Computed values

ωB97M-V//r²SCAN+rVV10 gives ZrI<sub>4</sub>/α-cristobalite SiO<sub>2</sub>(101), single-silanol density 4.9 nm⁻² (molecularly adsorbed at 0.61 per nm²) (remark: the same calculation in r2SCAN+rVV10 missed its lab check) an E<sub>ads</sub> (negative for stable adsorption) of -1.17 eV.
r²SCAN + T-matrix and Boltzmann transport predicts that a lithium interstitial defect in wurtzite aluminum nitride (defects of charge +1 at 1×10²⁰ cm⁻³, 300 K, single-mode relaxation time approximation, no scattering by free electrons or holes) (remark: this method missed its lab check on dopants that give free carriers; the defect's scattering is probably a little low) has a phonon frequency at 50% cumulative lattice thermal conductivity of 4.1 THz and a phonon mean free path at 50% cumulative thermal conductivity of 520 nm.
RPBE//rev-vdW-DF2 predicts that the reaction Rh(acac)(CO)2* + O* → Rh(CO)2* + CH3C(O)2CHC(CH3)O* on Rh(111) (acac: acetylacetonate) (remark: the saddle is only one stage's, and another may be higher; DFT didn't follow the whole path) has an activation energy relative to the separately adsorbed reactants of 1.61 eV.
PBEsol with spin–orbit coupling + Boltzmann transport predicts that fluorite-structured AuAl<sub>2</sub>(110) with one fluorine adatom in each surface cell (surface cell area 153 Å²) (remark: the same calculation in r2SCAN missed its lab check on pure metals; the bare face reconstructs in this cell) has a non-specularity 1 − p of electron scattering (0 if specular) of 0.381, a current-direction-averaged slope of film resistivity versus inverse thickness per surface, thick-film limit of 7.59 μΩ cm nm, a (ρ<sub>film</sub> − ρ<sub>0</sub>)·t/2 for a thick film with two identical surfaces, j ∥ [1-10] of 6.18 μΩ cm nm, a (ρ<sub>film</sub> − ρ<sub>0</sub>)·t/2 for a thick film with two identical surfaces, j ∥ [001] of 9.07 μΩ cm nm, a diffuse scattering cross-section per defect, σ<sub>diff</sub> of 16.7 Å² and an increase in ρt over the clean surface, normalized to 1 defect per nm² of 3.34 μΩ cm nm.